Calculated properties

Formula; Symmetry; Case; Functional; Remark; Result
wz-AlN:Zn,Zr with 16.7% Zn and 16.7% Zr as percentages of all cation sites; -; uniform switching path through layered-hexagonal, (0001) film, ε_biax = +2%, one quasirandom Al32Zn8Zr8N48 cell; DFT (LDA); not checked against measurements; "switching barrier 170.0 meV per formula unit; energy of the reversed state relative to the start, with the dopants left in place -7.4 meV per formula unit; spontaneous polarization (half the charge switched along c) 106.5 μC/cm²"
dimerized Si(100) (2×1) fully covered by OH/H pairs, one per dimer, with the OH groups in line along one side of the row; -; Ga atom (bonded to 3 Cl, and to O of the surface) of intact adsorbed GaCl3, surface coverage 0.85 nm⁻²; r2SCAN+rVV10; the surface is metastable, as it has a lower form; "shortest bond length Ga-Cl 2.13 Å; longest bond length Ga-Cl 2.17 Å; bond length Ga-O (to the surface) 1.95 Å; height above the adsorbate-free surface's top heavy atom 1.5 Å"
the reaction MoCp2Cl2* → MoCp2Cl* + Cl* on Mo(110) precovered with 1.7 (Cp) per nm²; -; 1.75 nm² cell; harmonic transition-state theory on r2SCAN+rVV10//rev-vdW-DF2; "the same calculation in rev-vdW-DF2 missed its lab check on clean surfaces' barriers; an adsorbed state may be short-lived; the path may rise further; only an estimate, as no saddle converged; may be too fast, as any rise to the separated fragments isn't counted; further bonds break past the saddle"; "log10 of the forward rate constant in s⁻¹ (200 °C) 6.8; log10 of the forward rate constant in s⁻¹ (300 °C) 7.8; log10 of the forward rate constant in s⁻¹ (400 °C) 8.6"
SiO2; P42/mnm, no. 136; rutile type, tensile loading in the [100] direction, transverse and shear stresses relaxed; DFT-r2SCAN; -; "volume change (at 1% tensile strain) 0.5 %; volume change (at 2.5% tensile strain) 1.2 %; volume change (at 5% tensile strain) 2.4 %; volume change (at 7.5% tensile strain) 3.8 %; volume change (at 10% tensile strain) 5.4 %"
a-In-Ga-O (cation ratio In:Ga = 1:2); -; "O atom (bonded to 2 In and 1 Ga; 3.37 Å from the defect) at interstitial H (charge -1; as a hydroxyl; nearest metals Ga at 2.4 Å, Ga at 2.5 Å, Ga at 2.6 Å, Ga at 2.6 Å and In at 2.8 Å)"; LAK on r2SCAN geometries; "such values missed their lab check; a learned potential made the glass; metals trap two of the electrons, and in HSE06 such forms are almost never as stable as charge +1; includes a lasting rearrangement of the glass"; quadrupole coupling C_Q of ¹⁷O 3.45 MHz
W(110)/a-SiO2/W(110) stack with 1.8 extra O atoms per nm²; -; "added Al atom (bonded to 4 O at 1.72 to 1.83 Å; 3.0 Å into the amorphous SiO2 from the electrode's outer plane) at Al on Si's site (3.0 Å into the amorphous SiO2 from the electrode's outer plane) in a stack"; LAK ΔSCF on r2SCAN geometries; "atoms' shifts narrowly missed their lab check; one small model of the interface; the stack has a lower, rebuilt form; includes a wider rearrangement of the stack; the oxide's binding energies are probably too high"; core-level Al 2p binding energy (from the Fermi level, calibrated to one measured line) 74.93 eV
Al; Fm-3m, no. 225; Cu randomly substituted for Al, concentration of 12.0 per 100 host sites; DFT-PBEsol; -; "shortest distance from Cu to the nearest Cu 2.77 Å; shortest distance from Cu to the nearest Al 2.60 Å; shortest distance from Al to the nearest Al 2.65 Å"
aqueous conversion of [Pb(C2H7NO)(OH)]⁺ (distorted trigonal pyramidal, singlet, ligand bound by 1 alcohol OH and 1 amine N, protonated at coordinated alcohol O) to [Pb(C2H6NO)(H2O)]⁺ (trigonal pyramidal, singlet, ligand bound by 1 alcohol O and 1 amine N); -; "balanced by liquid water; ligand, in any protonation state: ethanolamine"; PBE0-D3(BJ)/SMD//B3LYP-D4 with no outer waters; not checked against measurements; standard Gibbs energy change at 25 °C -3.4 kJ/mol
H interstitial near the interface of pseudomorphic Al0.5Ga0.5N with GaN(0001); -; 2.7 Å into the GaN from interface 1, the Ga face, (0001), of GaN against Al0.5Ga0.5N, bonded to 1 N at charge +1, bonded to 3 Ga at charge -1, Fermi level at the VBM of GaN, against H2 molecules; HISS; "one site in one model; not checked against measurements"; "formation energy (charge +1) -1.15 eV; formation energy (charge 0) 3.14 eV"
IrAl; Pm-3m, no. 221; lanthanum dopant on an aluminum site; RPBE on r2SCAN geometries; not checked against measurements; solution energy (against bulk La and bulk Al) 3.89 eV
diamond-cubic Ge; Fd-3m, no. 227; phosphorus–antimony defect pair (P_Ge–Sb_Ge), at the measured lattice, charge 0, atom: P with 3 Ge at 2.34 to 2.35 Å, part of the defect; HSE06 ΔSCF on r2SCAN geometries; "such values missed their lab check, which had only other elements; one k-point can split like atoms by about 0.3 eV"; core-level P 2p binding-energy shift (relative to P on Ge's site at charge +1) -1.45 eV
hexagonal InN; -; vacancy on the N sublattice, charge state +1; DFT-r2SCAN; "a lower structure may have been missed; this charge state may not be the stable one"; "distance from the vacant site to In (the 3 nearest In) 2.14 Å; distance from the vacant site to In (the 4th nearest In) 2.19 Å"
a-InGaZnO (In:Ga:Zn = 4:1:1); -; "O atom (bonded to 1 In, 1 Ga and 1 Zn; 2.94 Å from the defect) at an O vacancy (charge +2; the missing O was bonded to 2 In and 1 Zn; nearest metals Zn at 1.9 Å, In at 1.9 Å, In at 2.3 Å, In at 3.1 Å and In at 3.2 Å)"; DFT-r2SCAN; "not checked against measurements; a learned potential made the glass; without the cell's charged background, about 0.2 eV higher per unit of positive charge; with the core hole its sign may differ"; "initial-state O 1s binding-energy shift (relative to its element's mean in the defect-free film) 0.38 eV; initial-state O 1s binding-energy shift (relative to the same atom without the defect) 0.08 eV"
oxygen vacancy with incorporated hydrogen near the interface of amorphous HfO2 on amorphous SiO2, model 2; -; at a depth of 0.3 Å in amorphous HfO2 from interface 1; DFT-r2SCAN; "one site in one model; a lower structure may be missing; not checked against measurements"; passivation reaction energy (negative if exothermic) exchanging atoms with H2 molecules (Fermi level at mid-gap of amorphous HfO2) -0.46 eV
short-circuited Pt(001)/BaTiO3(001)/Pt(001) capacitor with a tetragonal P4mm film; -; 17 cation planes thick, ending in BaO, fcc Pt strained to fit the film, abrupt single-domain model, with Ca in place of all the outermost cations at its top interface, polarized away from the top interface, reached by spontaneous reversal from the opposite polarity, at the interface that the polarization points away from; r2SCAN+rVV10; not checked against measurements; "distance from the film's outermost cations to the electrode's first plane 2.65 Å; buckling of the electrode's first plane 0.33 Å; Bader charge of the nearer half of the electrode -0.08 e/nm²; mean Bader charge of the film's outermost O -1.15 e; greatest height of the film's O beyond its outermost cations 0.47 Å"
reaction Ru(acac)3* → Ru(CH3C(O)CC(CH3)O)(acac)2* + H* on Al-terminated RuAl(100) precovered with 11.2 H per nm²; -; 1.61 nm² cell, acac: acetylacetonate; harmonic transition-state theory on optB88-vdW//rev-vdW-DF2; "the same calculation in rev-vdW-DF2 missed its lab check on clean surfaces' barriers; the barrier may be far too high, as the path may not begin at the reactant's lowest pose; any barrier to entering the layer is left out; may be too fast, as any rise to the separated fragments isn't counted"; log10 of the reaction probability per collision from the gas (300 °C, if the layer doesn't block it) 0.0